Computed values

CHOH adsorbed on Mo(110) precovered with 7.1 CO per nm², 1.12 nm² cell
functional: rev-vdW-DF2
shortest bond from adsorbate C to surface Mo: 2.15 Å
shortest bond from adsorbate O to surface Mo: 2.26 Å
C-H bond length within the adsorbate: 1.11 Å
C-O bond length within the adsorbate: 1.46 Å
O-H bond length within the adsorbate: 0.98 Å